{"compound": "cubic BN (F-43m) doped with C on 3.12% of the B sites (2.7×10²¹ cm⁻³)", "system": "periodic array of neutral dopants, at the undoped r2SCAN lattice, site symmetry 3m, no spin-orbit coupling", "method": "TASK on r2SCAN geometries", "remark": "not checked against measurements", "mean energy of the minority-spin C p level in the conduction band (above the valence band edge) [eV]": 5.69, "bottom of the minority-spin C p level in the conduction band (above the valence band edge) [eV]": 4.97, "top of the minority-spin C p level in the conduction band (above the valence band edge) [eV]": 5.96, "filling of the minority-spin C p level in the conduction band [%]": 0.0, "share on C of the minority-spin C p level in the conduction band [%]": 41}